Calculated properties

## PdPt₁₄As (Amm2, no. 38)
r2SCAN results
palladium 4d occupation number per atom: 9.2
mean energy of the filled palladium 4d states measured from the Fermi level: -2.97 eV
platinum 5d occupation number per atom: 8.9
mean energy of the filled platinum 5d states measured from the Fermi level: -3.34 eV
arsenic 4s occupation number per atom: 1.8
mean energy of the filled arsenic 4s states measured from the Fermi level: -11.56 eV

## RhPt2Ga8 (C2/m)
r2SCAN results
electric field gradient V_zz at Rh: 4.86 ×10²¹ V/m²
Rh quadrupolar asymmetry parameter η_Q: 0.30

## BaCaSn₃ (P4₂/mmc, no. 131)
r2SCAN results
ω_p: 3.17 eV
√⟨v_F²⟩: 6.11 ×10⁵ m/s
bulk resistivity × electron mean free path: 32.1 ×10⁻¹⁶ Ω m²
minimum plasma energy ħω_p: 2.84 eV
maximum plasma frequency: 3.74 eV
ρ_0λ along the best axis: 24.8 ×10⁻¹⁶ Ω m²

## C₇H₆OS (P-1, no. 2)
r2SCAN+rVV10 results
formation energy per atom: -0.1 eV per atom

## Mo₂Rh₉Pd (P4/mmm, no. 123)
r2SCAN results
mean atoms-in-molecules (AIM) charge on Mo: 1.06 e
mean atoms-in-molecules (AIM) charge on Rh: -0.22 e
mean atoms-in-molecules (AIM) charge on Pd: -0.13 e

## CoTaSe₂ (P2₁/c, no. 14)
r2SCAN+rVV10 results
cobalt 3d occupation number per atom: 7.8
mean energy of the filled cobalt 3d states measured from the Fermi level: -2.29 eV
tantalum 5d occupation number per atom: 4.0
mean energy of the filled tantalum 5d states measured from the Fermi level: -3.41 eV
selenium 4p occupation number per atom: 4.4
mean energy of the filled selenium 4p states measured from the Fermi level: -4.24 eV

## cesium dichloroiodate (R-3m, no. 166)
r2SCAN+rVV10 results
conduction-band effective mass parallel to the ab plane: 4.5 m0
conduction-band effective mass along c: 0.50 m0

## Cs₂Tm₂HfS₆ (C2/m, no. 12)
r2SCAN+rVV10 results
effective hole mass parallel to b: 0.55 m0
hole mass along the a-axis: 0.56 m0
effective mass of holes along c*: 36 m0

## RbTl₂PuI₆ (R3, no. 146)
r2SCAN+rVV10 shifted to the HSE06 gap results
ordinary refractive index at 589 nm: 2.02
index of refraction for c-polarized light (589 nm): 1.99

## La₂InSn₉ (P4/mmm, no. 123)
r2SCAN results
imaginary dielectric function ε_2 (interband only) at 0.5 eV: 206
imaginary dielectric function ε_2 (interband only) at 0.75 eV: 140
imaginary dielectric function ε_2 (interband only) at 1 eV: 103
imaginary dielectric function ε_2 (interband only) at 1.25 eV: 63
imaginary dielectric function ε_2 (interband only) at 1.5 eV: 39
imaginary dielectric function ε_2 (interband only) at 2 eV: 23

## bismuth orthoniobate (C2/c, no. 15)
r2SCAN results
conduction-band effective mass along c: 0.61 m0
effective electron mass along a*: 2.3 m0
b-axis electron effective mass: 14 m0

## V₂Mn₃ (I4/mmm, no. 139)
r2SCAN results
formation energy per atom: -0.2 eV per atom

## Y₃WO₆(BO₃) (P6₃, no. 173)
r2SCAN results
bulk modulus: 124 GPa

## TaNi6Zn (P4/mmm)
r2SCAN results
formation energy per atom: -0.3 eV per atom

## CaNi5 (P6/mmm)
r2SCAN results
ħω_p (intraband, unscreened): 4.48 eV
lowest principal unscreened plasma frequency: 4.26 eV
lowest volume plasmon energy E_p: 8.02 eV
plasmonic quality factor −ε_1/ε_2 at 633 nm: 0.41
absorptance averaged over the solar spectrum in the opaque limit: 36 %
visible light transmission (VLT) through a 10 nm film: 25 %

## Ag2AlSnSe4 (I-4)
r2SCAN+rVV10 results
mean atoms-in-molecules (AIM) charge on Ag: 0.33 e
mean atoms-in-molecules (AIM) charge on Al: 2.21 e
mean atoms-in-molecules (AIM) charge on Sn: 1.06 e
mean atoms-in-molecules (AIM) charge on Se: -0.98 e